DFT results

reaction Al(CH3)2Cl* → Al(CH3)Cl* + CH3* on Al-terminated RuAl(100) precovered with 2.5 acac per nm², 1.61 nm² cell, acac: acetylacetonate / r²SCAN+rVV10//rev-vdW-DF2 (remark: the same calculation in rev-vdW-DF2 missed its lab check on clean surfaces' barriers; the saddle has no imaginary mode on a rigid slab) / reaction barrier measured from the adsorbed reactant 1.11 eV
clean Si(001)-2×1, strained by +3.0% in its plane, neutral In atom on Si's site, 2.51 nm² cell / r²SCAN+rVV10 (remark: a bare dimer is flat rather than buckled in some state; a structure isn't fully relaxed; on this stretched face a flat dimer may be lower; the reference has a trapped carrier, so it depends on that one's depth) / ⟨d(In–host)⟩, layer 4, between dimer rows 2.58 Å / mean In–host bond length in the ninth atomic layer 2.55 Å
a-SiO2 (4.1 OH/nm²), Cl atom (in Cl2Sn; bonded to Sn; one of 2 alike) of the adsorbed product of the step O-H* + O-SnCl3* → (O)2SnCl2* + HCl (earlier: SnCl4 binds at O-H and loses Cl as HCl), coverage 0.69 per nm² / r²SCAN ΔSCF on r²SCAN+rVV10 geometries (remark: its lab check passed, but had no case like this; one small patch, and a learned potential made the glass; the surface is metastable, as it has a lower form; the product may have lower forms) / BE(Cl 2p3/2) relative to E_vac of the surface prior to adsorption (single-line experimental calibration) 205.65 eV
CH2CCCCH* fragmentation step giving CH2CCC* + CH* on a CoSi2(110) slab with an Co/Si mixed termination / RPBE//rev-vdW-DF2 (remark: the surface itself rearranges) / reaction barrier measured from the adsorbed reactant 1.16 eV